Simulation summary

Task: estimate the HSE06 ΔSCF on r2SCAN+rVV10 geometries result for a surface O atom (bonded to 2 Hf, and to B of the adsorbate; 0.6 Å below the adsorbate-free surface's top heavy atom) beside intact adsorbed BCl3 on HfO₂(-111) (monoclinic, hydroxylated, 2.3 terminal OH nm⁻² + 2.3 bridging OH nm⁻²) (coverage 0.76 per nm²) (remark: its lab check passed, but had no case like this; a bond of the surface opens).
Answer: oxygen 1s ionisation energy referred to the adsorbate-free surface's vacuum level after calibration against a single measured line 536.20 eV and O 1s core-level shift with respect to the substrate line 1.01 eV

Task: estimate the r2SCAN ΔSCF on r2SCAN+rVV10 geometries result for a surface O atom (bonded to Si, and to Mo of the adsorbate; 0.5 Å below the adsorbate-free surface's top heavy atom) beside the adsorbed product of the step O-Mo(NtBu)2(NMe2)* + NH3 → O-Mo(NtBu)2(NH2)* + HNMe2 (earlier: Mo(NtBu)2(NMe2)2 binds at O-H and loses NMe2 as HNMe2) on α-cristobalite SiO₂(101) surface with 4.9 single silanol groups per nm² (coverage 0.61 per nm²) (remark: its lab check passed, but had no case like this; the product may have lower forms).
Answer: oxygen 1s ionisation energy referred to the adsorbate-free surface's vacuum level after calibration against a single measured line 536.73 eV, O 1s core-level shift with respect to the substrate line -1.25 eV, ΔBE_initial(O 1s) vs. substrate peak -0.28 eV and screening component of the substrate-referenced oxygen 1s binding-energy shift -0.97 eV